DFT results

* orthorhombic cesium aluminum hydride: GW (G0W0 from r2SCAN) calculated band gap E_g 8.17 eV
* Mg6SnO8 in #225: GW (G0W0 from r2SCAN) calculated band gap E_g 6.83 eV
* Ag6ClF7 in R3: r²SCAN calculated band gap E_g 0.12 eV
* LaYZn2As2O2 in P4mm: HSE06 calculated band gap E_g 1.58 eV
* Na2Sr2USe6 in #12: HSE06 calculated band gap E_g 1.92 eV
* Pd6InSb in #187: HSE06 calculated band gap E_g 0.00 eV
* HfMn2Ni9 in P4/mmm: r²SCAN calculated band gap E_g 0.00 eV
* Tl3Er2SbS6 in C2/m: HSE06 (remark: 4f levels left out) calculated band gap E_g 1.39 eV
* Tl3Sc2PuS6 in #12: HSE06 calculated band gap E_g 1.76 eV
* RbTi5Se8 in #12: HSE06 calculated band gap E_g 0.76 eV
* Li2CaNpTe4 in #10: HSE06 calculated band gap E_g 1.14 eV
* CeVO4Cl in #12: HSE06 calculated band gap E_g 2.43 eV
* SnSbSe2 in #11: HSE06 calculated band gap E_g 0.00 eV
* CuGa2AsSe2 in #36: HSE06 calculated band gap E_g 0.86 eV
* K3AcPu2O9 in #156: HSE06 calculated band gap E_g 2.45 eV
* barium fluorapatite (Ba5(PO4)3F): HSE06 calculated band gap E_g 6.92 eV
* Na3AgCl4 in #139: HSE06 calculated band gap E_g 3.65 eV
* RaMn2Cm2O7 in I4/mmm: HSE06 calculated band gap E_g 0.00 eV
* SnSb4Se7 in #11: HSE06 calculated band gap E_g 0.71 eV
* PbNpBr6 in #148: HSE06 calculated band gap E_g 2.53 eV
* (C4H8O2S2)(C4H6O4) in #2: r2SCAN+rVV10 calculated band gap E_g 4.87 eV
* Rb3TaPoSe3 in #160: HSE06 calculated band gap E_g 2.77 eV
* La3Ni3Si in #12: r²SCAN calculated band gap E_g 0.00 eV
* B6Sb in #166: HSE06 calculated band gap E_g 2.92 eV